First-principles data

Within GGA-PBEsol, a (001) film of AlPt₆Y₂ (approximately 12 Å thick, indexed in the ordered unit cell, with Cu on the outermost Pt sites) is found to have a mean distance to the nearest neighbour of 2.559 Å, a height between the outermost atoms of 9.530 Å and a distance from a replaced site to the nearest atom of the rest of the film of 2.434 Å.